Calculated properties

At the r2SCAN+U level, CdCu2O6W (Pbca) shows a density of 6.71 g/cm³ and an energy above competing phases of 67 meV/atom.
According to r2SCAN+rVV10, BiClF10S2Sr6 (I4mm) has a density of 4.64 g/cm³, an energy above competing phases of 9 meV/atom and a cohesive energy of 5.13 eV/atom.